surface reaction between Zn(C2H5)2Cl* and RuCl3* giving Ru(C2H5)Cl3* and Zn(C2H5)Cl* on ruthenium (0001); RPBE//rev-vdW-DF2 (remark: only an estimate, as no saddle converged; a reactant or product has no intact minimum); activation barrier with respect to the separately adsorbed reactants 0.07 eV
surface step NH3* + I* → NH2* + HI* on γ-TiAl(110) terminated by Al; optB88-vdW//rev-vdW-DF2 (remark: the same calculation in rev-vdW-DF2 missed its lab check; a lower minimum lies just before the saddle; only an estimate, as no saddle converged); activation barrier with respect to the separately adsorbed reactants 1.67 eV
Langmuir–Hinshelwood reaction of Ta(NH)I5* with H* yielding Ta(NH)I4* and HI* on N-terminated epsilon-TaN(10-11); rev-vdW-DF2 (remark: this method missed its lab check; a pose with a barely broken bond is lower; the barrier may be far too high, as the path may not begin at the reactant's lowest pose; probably too high; only an estimate, as no saddle converged); activation barrier with respect to the separately adsorbed reactants 2.22 eV
reaction Mo(EtCp)* + H* → Mo* + EtCpH* on Mo(110), EtCpH: 1-ethylcyclopentadiene; RPBE//rev-vdW-DF2 (remark: the saddle is only one stage's, and another may be higher; DFT didn't follow the whole path); activation barrier with respect to the separately adsorbed reactants 1.70 eV
step WCl6* + H* → WCl5* + HCl* on the Si-terminated (112) facet of the tetragonal phase of WSi2; optB88-vdW//rev-vdW-DF2 (remark: the same calculation in rev-vdW-DF2 missed its lab check; only an estimate, as no saddle converged); activation barrier with respect to the separately adsorbed reactants 1.29 eV
cyclo[CCH(O)CH2CH2CCHCH2CH2]* + O* → cyclo[CCH(O)CH2CH2CCHCH2CH]* + OH* on Rh(211); rev-vdW-DF2 (remark: this method missed its lab check); activation barrier with respect to the separately adsorbed reactants 1.58 eV
C2H5* + O* -> C2H4* + OH* on Co (0001); RPBE//rev-vdW-DF2; activation barrier with respect to the separately adsorbed reactants 1.04 eV
adsorbed NH + adsorbed O → adsorbed OH + adsorbed N over Ir(211); r2SCAN+rVV10//rev-vdW-DF2 (remark: the same calculation in rev-vdW-DF2 missed its lab check); activation barrier with respect to the separately adsorbed reactants 1.02 eV
surface reaction AlH(CH3)2* + TiI4* ⟶ AlH(CH3)2I* + TiI3* on the Al-terminated Al3Ti(110) slab; rev-vdW-DF2 (remark: this method missed its lab check); activation barrier with respect to the separately adsorbed reactants 0.11 eV
reaction SiBr* + H* → HBr* + Si* on Si-terminated hexagonal MoSi2(10-11); optB88-vdW//rev-vdW-DF2 (remark: the same calculation in rev-vdW-DF2 missed its lab check); activation barrier with respect to the separately adsorbed reactants 1.79 eV
reaction CuCl* + BH2* → Cu* + BH2Cl* on Cu(111); rev-vdW-DF2 (remark: this method missed its lab check; the saddle is only one stage's, and another may be higher; DFT didn't follow the whole path); activation barrier with respect to the separately adsorbed reactants 0.11 eV
NH2* + O* -> NH* + OH* on Pt (111); r2SCAN+rVV10//rev-vdW-DF2 (remark: the same calculation in rev-vdW-DF2 missed its lab check); activation barrier with respect to the separately adsorbed reactants 1.09 eV
the reaction Mo(NH)(OH)* + H* → Mo(NH)* + H2O* on Mo/N-terminated β-Mo2N(001); r2SCAN+rVV10//rev-vdW-DF2 (remark: the same calculation in rev-vdW-DF2 missed its lab check; probably too high; only an estimate, as no saddle converged); activation barrier with respect to the separately adsorbed reactants 2.92 eV
surface step TiBr4* + SiI3* → TiBr3* + SiBrI3* on the silicon-terminated (111) face of C54 TiSi2; RPBE//rev-vdW-DF2 (remark: further bonds break past the saddle); activation barrier with respect to the separately adsorbed reactants 0.89 eV